Simulation summary

ωB97M-V/SMD//B3LYP-D4 with no outer waters gives the aqueous species PtCl₅(OH)²⁻ (octahedral structure, 2S + 1 = 1) a q_IAO(Pt) of 1.27 e, a mean IAO charge of the coordinated chlorine atoms of -0.54 e, an IAO partial charge of the OH ligand of -0.56 e and an intrinsic atomic orbital (IAO) charge of the most positive hydrogen of 0.371 e. ωB97M-V//ωB97X-D3(BJ) predicts that I atom elimination from InI₂ upon gas-phase electron capture to leave the InI⁻ anion (remark: not checked against measurements) has an E_th (thermochemical, 0 K) of 0.25 eV. RPBE at r2SCAN's lattice predicts that a gallium-for-aluminum substitution neighboring a carbon-for-aluminum substitution in sapphire (alumina) (charge +1, C1 symmetry, local vibrational mode: the 2nd highest of 3) (remark: its lab check passed, but had no case like this) has a wave number within the harmonic approximation of 1368 cm⁻¹. r2SCAN+rVV10//rev-vdW-DF2 gives the reaction CH2NCH* → CH2N* + CH* on Mo/Si-terminated tetragonal MoSi2(110) (remark: not checked against measurements) a reaction energy with each species adsorbed separately of -1.52 eV.